First-principles data

DFT-PBEsol predicts that anatase TiO2 with 1 Er for Ti and 1 Ta for Ti in 8 formula units (lowest arrangement found, stress-free, space group P1, the ideal anatase cell's axes a ≤ b, single domain at 0 K and fixed strain) (remark: the same calculation in r2SCAN+rVV10 missed its lab check; seems to include a switch that may be irreversible; the cell is polar, so this may be a frozen ferroelectric's response) has a dielectric constant along b between fields of ±1 MV/cm of 100, an induced polarisation along the b axis at 1 MV/cm, in the stiffer sense of 4.99 μC/cm2, a stored energy density U under an electric field of 1 MV/cm in the less polarizable sense along b of 2.39 J/cm³, a b-axis polarization induced by a 1 MV/cm field of the softer polarity of 12.60 μC/cm2 and a charged energy density for a b-axis field of 1 MV/cm with the dielectrically softer polarity of 2.57 J/cm³.
LAK on r2SCAN geometries predicts that a Ga atom (bonded to 4 O; 3.57 Å from the defect) at an O vacancy (charge +2; the missing O was bonded to 3 In and 1 Ga; nearest metals In at 2.2 Å, Ga at 2.2 Å, In at 2.4 Å, In at 2.9 Å and Zn at 3.5 Å) in InGaZnO₄ in the amorphous phase (remark: such values missed their lab check; a learned potential made the glass) has a C_Q(⁷¹Ga) of 12.2 MHz.
LDA on r2SCAN+rVV10 geometries gives a slab model of the tetragonal Hf₀.₅Zr₀.₅O₂ (001) surface (P42/nmc, free-standing, 6 cation layers) (indexed on a 3.6 × 3.6 × 5.2 Å cell, Hf and Zr in alternate planes, with 4 H2O taken up on each face per 26 Å² cell) (remark: the same calculation in r2SCAN+rVV10 missed its lab check; the film left that phase as it relaxed, and what it became depends on the search) a mean H₂O uptake energy per molecule, relative to the adsorbate-free film (negative if downhill) of -1.476 eV.
DFT-r2SCAN predicts that titanium nitride (TiN) (space group Fm-3m) (under a constant hydrostatic pressure of 8 GPa, in tension along [111], other stresses relaxed, stress and strain counted from the hydrostatic state) has a lowest phonon frequency at 15% tensile strain (small-supercell wavevectors, translational modes excluded, negative if imaginary) of 2.25 THz and a lowest phonon frequency at 17.5% tensile strain (small-supercell wavevectors, translational modes excluded, negative if imaginary) of -0.33 THz.
ωB97M-V/C-PCM//B3LYP-D4 predicts that the aqueous cleavage of the Sn-O bond of Sn(OH)3-OSn(OH)3 (a cluster model of SnO2) by acetic acid (3 further explicit waters, etchant at 1 mol/L, a path on which the metal first binds the new group) (remark: this method missed its lab check; includes the metal's uptake of water; the metal may hold too few waters; forms with a further bridge, which can be much lower, were left out) has a free energy of the pre-reaction complex with respect to the isolated reactants at 25 °C of -59.2 kJ mol⁻¹, a Gibbs free energy of the first transition state (Sn-O bond formation) relative to the separated reactants at 25 °C of -40.5 kJ mol⁻¹, a relative Gibbs energy ΔG of the intermediate (bond uncleaved, incoming non-water group bound to the metal, 25 °C, separated reactants as zero) of -98.6 kJ mol⁻¹, a Gibbs energy of the second transition state relative to the separated reactants (Sn-O forms and Sn-O breaks, 25 °C) of -47.0 kJ/mol and a ΔG of the product complex vs. separated reactants (25 °C) of -68.0 kJ mol⁻¹.
rev-vdW-DF2//r2SCAN+rVV10 predicts that the ligand transfer F* + HCl → Cl* + HF, which hands Cl to a top Al atom (originally bonded to 2 O and 2 F) on F-terminated α-Al₂O₃(0001) (10.2 F/nm²) (1.37 nm² cell) (remark: r2SCAN+rVV10 missed its lab check on barriers; no saddle was found; the starting site has a lower form) has an E(TS) − E(adsorbed state) of 0.54 eV and an effective barrier including desorption, defined as the largest rise from any state to a later state of 0.54 eV.
r2SCAN+rVV10//rev-vdW-DF2 predicts that an adsorbed O atom on the Si-terminated tetragonal MoSi₂(112) surface precovered with 16.9 Si atoms/nm² (1.24 nm² cell) (remark: the same calculation in rev-vdW-DF2 missed its lab check on clean surfaces; the surface itself rearranges; the layer rearranges into a lower form than its reference) has a formation energy w.r.t. H₂O(g) + H₂(g) of -1.90 eV and a change in adsorption energy relative to the clean surface (positive = weaker binding) of -1.00 eV.
DFT-HSE06 gives a substitutional B impurity at the Ge site (BGe) in quartz-type germanium dioxide (charge +1, spin 1, about C1 symmetry, nucleus: Ge with 4 O at 1.73 to 1.81 Å, 3.35 Å from the atom with the most spin) (remark: a lower, rearranged state exists) a ⁷³Ge quadrupolar coupling constant of -37.1 MHz, a η of 0.52, a spin-up minus spin-down electron count in the atom's Voronoi cell of -0.005 electrons, a s-orbital spin population in the atom's PAW sphere of -0.003 electrons, a p contribution to the site's PAW-sphere spin magnetisation of -0.007 electrons and a d-projected spin magnetization within the atom's PAW sphere of 0.003 electrons.